Computed values

## thermal ALD of Ru on Ru(10-15) using Ru(chd)(CO)3 and N2H4, doses: 10 Pa for 2 s then 100 Pa for 10 s, with 5 s purges, chd: 1,3-cyclohexadiene
a mean-field microkinetic model on rev-vdW-DF2 (worse than guessing on published processes) results
remark: this model missed its lab check; every site acts as a step edge in the model; the precursor already loosens a ligand as it lands; the model has no sink for the precursor's carbon, so any that stays limits growth; no growth of Ru, with solid C favoured; that may be false, as this functional puts deposition too far uphill; a gap in growth may be false, as a full layer can jam in the model
net Ru growth per cycle (100 °C): 0.014 atoms/nm²